Simulation summary

With r2SCAN+D3(BJ)-ATM, we obtain for As1 B3 Sb2 (space group P3m1, #156) a formation energy per atom of 0.23 eV/atom.
Calculations on ScInAlN3 (space group P3m1) with SCAN (remark: doubtful: it includes the strain energy of another functional's geometry) yield a formation energy per atom of -1.06 eV/atom.
Calculations on Ca5 Cu4 Ni1 (space group P21/m, #11) with DFT (PBE) yield a formation energy per atom of -0.15 eV/atom.
When SnBi2Te4 (R-3m) is measured, the formation enthalpy is -170.5 kJ/mol, or -0.2524 eV/atom (298 K, EMF). With r2SCAN meta-GGA, we obtain for SnBi2Te4 (space group I-4m2) a formation energy per atom of -0.15 eV/atom.